DFT results

Calculations on ZnHgS₂ [R3m] (bands: hse06, direction: fastest, kelvin: 300, field: 100, length: 50) with ensemble Monte Carlo (on r²SCAN's valleys corrected by HSE06) yield an average electron transit velocity for the first 50 nm traveled in a 100 kV/cm field of 3.03 10⁷ cm/s and a Monte Carlo electron mobility along the field of 640 cm²/Vs.
With ensemble Monte Carlo (on r²SCAN's valleys corrected by HSE06), we obtain for BeLiP [P4/nmm] an average electron transit velocity for the first 50 nm traveled in a 100 kV/cm field of 1.61 10⁷ cm/s and a drift velocity of electrons in an electric field of 100 kV/cm of 1.69 10⁷ cm/s.
With ensemble Monte Carlo (on r²SCAN's valleys corrected by HSE06), we obtain for Li2Cd3SiTe6 [P1] (bands: hse06, direction: fastest, kelvin: 300, field: 100, length: 50) an average electron transit velocity for the first 50 nm traveled in a 100 kV/cm field of 1.41 10⁷ cm/s and a Monte Carlo electron mobility along the field of 230 cm²/Vs.
With ensemble Monte Carlo (on r²SCAN's valleys corrected by HSE06, with an input set by hand), we obtain for Ga2Se5 [Pnn2] (bands: hse06, direction: fastest, kelvin: 300, field: 100, length: 50, height: 0.38) (remark: with an input chosen by hand) an average electron transit velocity for the first 50 nm traveled in a 100 kV/cm field of 0.76 10⁷ cm/s and a Monte Carlo electron mobility along the field of 87 cm²/Vs.
With ensemble Monte Carlo (on r²SCAN's valleys corrected by HSE06), we obtain for SnMgAsP [I2₁2₁2₁] an average electron transit velocity for the first 50 nm traveled in a 100 kV/cm field of 2.75 10⁷ cm/s and a drift velocity of electrons in an electric field of 100 kV/cm of 0.68 10⁷ cm/s.
With ensemble Monte Carlo (on r²SCAN's valleys corrected by HSE06), we obtain for Ga₂In₂AsP₃ [C2] an average electron transit velocity for the first 50 nm traveled in a 100 kV/cm field of 4.68 10⁷ cm/s and a drift velocity of electrons in an electric field of 100 kV/cm of 0.87 10⁷ cm/s.
With ensemble Monte Carlo (on r²SCAN's valleys corrected by HSE06, with an input set by hand), we obtain for ZnHgMg₂Te₄ [I4̄] (bands: hse06, direction: fastest, kelvin: 300, field: 100, length: 50, alpha: 0.95, height: 0.79) (remark: with an input chosen by hand) an average electron transit velocity for the first 50 nm traveled in a 100 kV/cm field of 2.98 10⁷ cm/s and a Monte Carlo electron mobility along the field of 610 cm²/Vs.
Calculations on Zn₂HgSe₃ [Cmc2₁] (bands: hse06, direction: fastest, kelvin: 300, field: 100, length: 50) with ensemble Monte Carlo (on r²SCAN's valleys corrected by HSE06) yield an average electron transit velocity for the first 50 nm traveled in a 100 kV/cm field of 3.99 10⁷ cm/s and a Monte Carlo electron mobility along the field of 1100 cm²/Vs.
Calculations on In₄Mg₂Se₃S₅ [Cm] with ensemble Monte Carlo (on r²SCAN's valleys corrected by HSE06) yield an average electron transit velocity for the first 50 nm traveled in a 100 kV/cm field of 2.82 10⁷ cm/s and a drift velocity of electrons in an electric field of 100 kV/cm of 1.52 10⁷ cm/s.
With ensemble Monte Carlo (on r²SCAN's valleys corrected by HSE06), we obtain for HgMg₃S₄ [P4̄m2] (bands: hse06, direction: fastest, kelvin: 300, field: 100, length: 50) an average electron transit velocity for the first 50 nm traveled in a 100 kV/cm field of 1.23 10⁷ cm/s and a Monte Carlo electron mobility along the field of 190 cm²/Vs.
Calculations on Cd₂GeSiAs₄ [I4̄] with ensemble Monte Carlo (on r²SCAN's valleys corrected by HSE06) yield an average electron transit velocity for the first 50 nm traveled in a 100 kV/cm field of 5.53 10⁷ cm/s and a drift velocity of electrons in an electric field of 100 kV/cm of 0.52 10⁷ cm/s.
With ensemble Monte Carlo (on r²SCAN's valleys corrected by HSE06), we obtain for AlInSe₃ [Cm] (bands: hse06, direction: fastest, kelvin: 300, field: 100, length: 50) an average electron transit velocity for the first 50 nm traveled in a 100 kV/cm field of 2.43 10⁷ cm/s and a Monte Carlo electron mobility along the field of 440 cm²/Vs.
With ensemble Monte Carlo (on r²SCAN's valleys corrected by HSE06, with an input set by hand), we obtain for SnMgAg₂S₄ [I4̄2m] (bands: hse06, direction: fastest, kelvin: 300, field: 100, length: 50, deformation: 0.855) (remark: with an input chosen by hand) an average electron transit velocity for the first 50 nm traveled in a 100 kV/cm field of 2.07 10⁷ cm/s and a Monte Carlo electron mobility along the field of 530 cm²/Vs.
With ensemble Monte Carlo (on r²SCAN's valleys corrected by HSE06), we obtain for GaIn₂LiAs₂Se₂ [P4̄m2] (bands: hse06, direction: fastest, kelvin: 300, field: 100, length: 50) an average electron transit velocity for the first 50 nm traveled in a 100 kV/cm field of 4.16 10⁷ cm/s and a Monte Carlo electron mobility along the field of 1700 cm²/Vs.
Calculations on In₃MgLiP₄ [I222] (bands: hse06, direction: fastest, kelvin: 300, field: 100, length: 50, alpha: 1.33, height: 0.53) with ensemble Monte Carlo (on r²SCAN's valleys corrected by HSE06, with an input set by hand) (remark: with an input chosen by hand) yield an average electron transit velocity for the first 50 nm traveled in a 100 kV/cm field of 3.53 10⁷ cm/s and a Monte Carlo electron mobility along the field of 1800 cm²/Vs.
Calculations on AgGa2AsS2 [P-4m2] (bands: hse06, direction: fastest, kelvin: 300, field: 100, length: 50, height: 0.77) with ensemble Monte Carlo (on r²SCAN's valleys corrected by HSE06, with an input set by hand) (remark: with an input chosen by hand) yield an average electron transit velocity for the first 50 nm traveled in a 100 kV/cm field of 3.52 10⁷ cm/s and a Monte Carlo electron mobility along the field of 1500 cm²/Vs.